DFT results

r2SCAN+U run on FePdO4 (I41md, No. 109) finished: imaginary part of the interband dielectric function at 0.5 eV = 39, imaginary part of the interband dielectric function at 0.75 eV = 30, imaginary part of the interband dielectric function at 1 eV = 15, imaginary part of the interband dielectric function at 1.25 eV = 10, imaginary part of the interband dielectric function at 1.5 eV = 7.9, imaginary part of the interband dielectric function at 2 eV = 10
r2SCAN meta-GGA run on ZrZnGa (P63/mmc) finished: imaginary part of the interband dielectric function at 0.5 eV = 14, imaginary part of the interband dielectric function at 0.75 eV = 18, imaginary part of the interband dielectric function at 1 eV = 23, imaginary part of the interband dielectric function at 1.25 eV = 23, imaginary part of the interband dielectric function at 1.5 eV = 23, imaginary part of the interband dielectric function at 2 eV = 19